First-principles data

Task: estimate the harmonic transition-state theory on rev-vdW-DF2 result for HCO* → CO* + H* on Mo(111) (remark: this method missed its lab check on barriers).
Answer: 200 °C forward rate constant, log10(k/s⁻¹) 12.9, 300 °C forward rate constant, log10(k/s⁻¹) 13.0, 400 °C forward rate constant, log10(k/s⁻¹) 13.0 and base-10 logarithm of the per-site reverse rate constant in s⁻¹ at 300 °C and unit coverages 6.7

Task: estimate the r2SCAN result for wurtzite Al0.67Sc0.33N with Y on 2.08% of the cation sites (stress-free, one quasi-random Al31Sc16YN48 cell, uniform polarization reversal through the layered hexagonal structure).
Answer: P$_{sp}$ (half the switching charge along c) 109.5 μC cm⁻²

Q: What does r2SCAN give for interstitial Ag (Ag$_{i}$) in monoclinic hafnium oxide (charge +1)?
A: The Bader charge on a single Hf atom at 2.8 Å from the defect centre is 2.61 e, the Bader charge on a single Hf atom at 2.9 Å from the defect centre is 2.63 e, the Bader charge on a single Hf atom at 3.1 Å from the defect centre is 2.65 e, the Bader charge on a single Hf atom at 3.2 Å from the defect centre is 2.65 e, the Bader charge on a single O atom at 3.2 Å from the defect centre is -1.35 e and the Bader charge on a single O atom at 3.3 Å from the defect centre is -1.36 e.

Task: estimate the ωB97M-V//r²SCAN+rVV10 result for the reaction ScI* + F* + HI(g) → ScI2* + HF(g) at a top Sc atom (originally bonded to 6 F) on ScF3(100) at its sixfold site (1.62 nm² cell) (remark: not checked against measurements).
Answer: reaction energy of ligand uptake 0.10 eV